Crystal, Symmetry, System, Method, Result
In3ScS6, No. 141, temperature: 300, r2SCAN, "fractional four-phonon contribution to the inverse lifetime of heat-carrying phonons at room temperature from Boltzmann transport theory at the r2SCAN level 7.4 %; κ-weighted median phonon MFP (r2SCAN, BTE, 300 K) 71.1 nm"
InY3O6, No. 206, "temperature: 300, grain: 20", r2SCAN, fractional four-phonon contribution to the inverse lifetime of heat-carrying phonons at room temperature from Boltzmann transport theory at the r2SCAN level 2.5 %
Ga4Co5Mn, No. 123, temperature: 300, r2SCAN, "fractional four-phonon contribution to the inverse lifetime of heat-carrying phonons at room temperature from Boltzmann transport theory at the r2SCAN level 13.8 %; κ-weighted median phonon MFP (r2SCAN, BTE, 300 K) 15.3 nm"
Ge2Se3, No. 166, -, r2SCAN+D4, "fractional four-phonon contribution to the inverse lifetime of heat-carrying phonons at room temperature from Boltzmann transport theory at the r2SCAN level 6.0 %; κ-weighted median phonon MFP (r2SCAN, BTE, 300 K) 9.1 nm"